First-principles data

Task: estimate the DFT (PBEsol) result for the point defect Va(Nb)^× (site 1 of 3) in Nb3WV2C6 (Pm) (24-atom supercell, elemental reference states).
Answer: formation energy 4.71 eV

Q: What does r2SCAN meta-GGA give for the point defect Vac(As)^× (site 4 of 5) in Al2B4PAs5 (Cm) (36-atom supercell, elemental reference states)?
A: The formation energy is 2.58 eV.

Task: estimate the MACE-MPA-0 (machine-learned potential) result for the point defect Te(i)^× in Mo3ReS6Te2 (Pmm2) (24-atom supercell, elemental reference states) (remark: doubtful: it includes the strain energy of another functional's geometry).
Answer: formation energy 3.81 eV

Q: What does DFT (PBEsol) give for the point defect Li(i)^× in InAl5N5P (Cm) (36-atom supercell, elemental reference states)?
A: The formation energy is 1.11 eV.

Task: estimate the DFT (PBEsol) result for the point defect Zr(Ga)^× in ZrCuGa (F-43m) (48-atom supercell, elemental reference states).
Answer: formation energy 3.90 eV

Q: What does DFT-LDA give for the point defect B(Ga)^× in GaBP2 (Pmc21) (32-atom supercell, elemental reference states) (remark: doubtful: it includes the strain energy of another functional's geometry)?
A: The formation energy is 0.63 eV.

Q: What does r2SCAN+D3(BJ) give for the point defect Vac(As)^× (next to 2 Al and 2 In) in In3Al2P2As3 (Imm2) (30-atom supercell, elemental reference states) (remark: doubtful: it includes the strain energy of another functional's geometry)?
A: The formation energy is 3.64 eV.

Q: What does SevenNet-0 (machine-learned potential) give for the point defect Zr(i)^× in Zr4AlC3 (P63/mmc) (48-atom supercell, elemental reference states)?
A: The formation energy is 0.46 eV.

Q: What does r2SCAN+rVV10 give for the point defect Vac(Ga)^× in Fe3GaSn2 (P6/mmm) (36-atom supercell, elemental reference states) (remark: doubtful: it includes the strain energy of another functional's geometry)?
A: The formation energy is 2.70 eV.

Q: What does DFT (PBEsol) give for a neutral Ga vacancy in Ca2AuGa (P4/mmm) (32-atom cell, from the pure elements) (remark: doubtful)?
A: The formation energy is 0.95 eV.

Task: estimate the DFT-LDA result for the point defect Vac(Se)^× in Ga2SSe2 (I41md) (30-atom supercell, elemental reference states) (remark: doubtful: it includes the strain energy of another functional's geometry).
Answer: formation energy 2.17 eV

Q: What does HSE06 hybrid DFT give for the point defect Ni(Cr)^× in CrNi2 (I4/mmm) (in the nickel-rich limit, using a cell of 27 atoms) (remark: doubtful: it includes the strain energy of another functional's geometry)?
A: The formation energy is 0.89 eV.